Simulation summary

At the Boltzmann equation in r2SCAN level, zhangpeishanite (BaClF) shows a ratio of the best direction's lattice thermal conductivity to the worst's at 300 K by the Boltzmann equation in r2SCAN of 1.53, a lattice thermal conductivity in its worst direction at 300 K by the Boltzmann equation in r2SCAN of 2.18 W/(m K), a mean width of the phonons, as a share of their frequency, in r2SCAN at 300 K of 2.5 % and a mean lattice thermal conductivity at 300 K by the Boltzmann equation in r2SCAN of 2.95 W/(m K).